First-principles data

YAg9Bi2 (No. 12), neutral Y-on-Ag antisite defect (Y_Ag) (site 1 of 3), calculated in a cell of 36 atoms by r²SCAN => mean outward displacement of first-shell atoms from the defect site 0.138 Å, maximum host-atom displacement Δr_max 0.166 Å
half-Heusler ZrIrAs, neutral As-on-Zr antisite defect (As_Zr), calculated in a cell of 48 atoms by r²SCAN => mean outward displacement of first-shell atoms from the defect site -0.121 Å, maximum host-atom displacement Δr_max 0.121 Å
CaNbPd6 (No. 123), neutral vacant Pd site (Va_Pd) (next to 4 Nb and 8 Pd), calculated in a cell of 32 atoms by r²SCAN => mean outward displacement of first-shell atoms from the defect site -0.063 Å, maximum host-atom displacement Δr_max 0.099 Å
rhombohedral cesium lead fluoride, neutral vacant F site (Va_F), calculated in a cell of 30 atoms by r²SCAN => mean outward displacement of first-shell atoms from the defect site -0.267 Å, maximum host-atom displacement Δr_max 0.662 Å
Hf3ZrS7Te (No. 6), neutral Zr-on-Hf antisite defect (Zr_Hf) (next to 4 S), calculated in a cell of 24 atoms by r2SCAN+D3(BJ) => mean outward displacement of first-shell atoms from the defect site 0.024 Å, maximum host-atom displacement Δr_max 0.028 Å
Cd7HgS6Te2 (No. 156), neutral vacant S site (Va_S) (site 6 of 6), calculated in a cell of 48 atoms by r²SCAN => mean outward displacement of first-shell atoms from the defect site -0.308 Å, maximum host-atom displacement Δr_max 1.280 Å
MgGaSnN3 (No. 9), neutral Ga-on-Mg antisite defect (Ga_Mg), calculated in a cell of 36 atoms by r²SCAN => mean outward displacement of first-shell atoms from the defect site -0.106 Å, maximum host-atom displacement Δr_max 0.113 Å
ZnAl (P4/nmm), neutral Al vacancy, 32-atom cell by r²SCAN => mean outward displacement of first-shell atoms from the defect site -0.047 Å, maximum host-atom displacement Δr_max 0.070 Å
Ti3SnH (No. 221), neutral Sn-on-Ti antisite defect (Sn_Ti), calculated in a cell of 35 atoms by r²SCAN => mean outward displacement of first-shell atoms from the defect site 0.383 Å, maximum host-atom displacement Δr_max 0.383 Å
GeSi6C6Sn (No. 8), neutral vacant Si site (Va_Si) (site 2 of 6), calculated in a cell of 28 atoms by r²SCAN => mean outward displacement of first-shell atoms from the defect site 0.028 Å, maximum host-atom displacement Δr_max 1.812 Å
CaBi2ZrO6 (R3), neutral O vacancy (2-fold site), 30-atom cell by HSE => mean outward displacement of first-shell atoms from the defect site 0.203 Å, maximum host-atom displacement Δr_max 0.602 Å
Sc4TiAl3 (No. 123), neutral Ti-on-Al antisite defect (Ti_Al) (site 1 of 3), calculated in a cell of 32 atoms by GGA-PBEsol => mean outward displacement of first-shell atoms from the defect site 0.007 Å, maximum host-atom displacement Δr_max 0.264 Å